First-principles data

Crystal, Symmetry, Functional, Result
orthorhombic LiYSiSe4, Pnma, r2SCAN+rVV10, formation energy per atom -1.30 eV/atom
monoclinic Mn4NCl5, C2/m, r2SCAN+U+rVV10, formation energy per atom -1.27 eV/atom
tetragonal CeTi4Ru5, P4/m, r2SCAN, cell volume per atom 15.5 Å3/atom
monoclinic SrIn4, C2/m, r2SCAN, cell volume per atom 32.5 Å3/atom
tetragonal BaFeBr4, P-42_1c, HSE06, Heyd–Scuseria–Ernzerhof (HSE06) energy gap Eg 3.64 eV
orthorhombic ZnCrMoS4, Imm2, r2SCAN, density 4.44 g/cm^3; formation energy with respect to competing phases 71 meV per atom; cohesive energy 4.12 eV/atom
monoclinic CoWO2F4, C2, PBE, formation energy per atom -2.19 eV/atom
trigonal Y(BH4)H2, P-3, PBE, magnetic moment 0.00 μB per atom